Formula	Symmetry	Theory	Mean distance from Pt to its 12 nearest neighbours [Å]	Mean distance from Ni to its 12 nearest neighbours [Å]
Co-Ni-Pt-Cu compound Co2Ni3PtCu8	#5	DFT-PBEsol	2.551	2.514